crystal & space group & system & functional & work function φ [eV] \\
\hline
InSnBi & - & (100) film, about 9 Å thick, with Au for the outermost In & HSE06 hybrid DFT & 4.34 \\
ScW & P4/nmm & (101) surface, 11.8 Å film & HSE06 hybrid DFT & 3.82 \\
Hf₆Al₂N(111) surface & No. 225 & slab thickness = 20.1 Å & HSE06 hybrid DFT & 4.26 \\
AuSn₄Sb(001) surface & No. 15 & slab thickness = 11.8 Å & DFT (PBEsol) & 4.18 \\
Hf₂MnRh(110) surface & No. 225 & slab thickness = 11.2 Å & EV93 & 3.68 \\
HfTaC₂(110) surface & No. 129 & slab thickness = 4.5 Å & r²SCAN+SOC & 3.07 \\
NbMo₃(0001) surface & No. 166 & slab thickness = 4.6 Å & DFT (PBEsol) & 3.70 \\
VCrFe₂(110) surface & No. 216 & slab thickness = 4.0 Å & AM05 & 4.42 \\
CoPt & - & (001) film, about 7 Å thick, with Pd for the outermost Pt & optPBE-vdW & 5.23 \\
ScNi & - & (110) thin film, about 9 Å thick, with platinum in place of the outermost nickel & DFT-LDA & 3.87 \\
RuCu(112̄0) surface & No. 187 & slab thickness = 7.8 Å & BLYP & 4.21 \\
Ag3Zn3Al2 & C2/m & (010) surface, 4.6 Å film & HSE06 hybrid DFT & 4.33 \\
Ta₄Al₂CN(112̄0) surface & No. 164 & slab thickness = 6.0 Å & r2SCAN meta-GGA & 3.78 \\
YRhZn & - & (101̄0) thin film, around 12 Å in thickness, indices relative to the ordered structure's axes, outermost Rh exchanged for Ir & HSE06 hybrid DFT & 3.04 \\
NiAu4Sn10 & R-3m & (0001) surface, 19.9 Å film & WC & 3.95 \\
Heusler NbCo₂Al(110) surface & No. 225 & slab thickness = 6.3 Å & DFT (PBEsol) & 4.47 \\